DFT results

Crystal, Functional, Stark dipole moment along z [D]
"NV⁻ colour centre in diamond with strain components (−0.28%, −0.28%, +0.14%)", ΔSCF r2SCAN with Berry-phase dipoles, 2.23
OV (q = 0) in cubic (3C) SiC, ΔSCF r2SCAN with Berry-phase dipoles, -0.647
"NV⁻ in strained 3C-SiC with ε = (−1, −1, 0)%", "VASP (PBE, k-mesh)", 0.276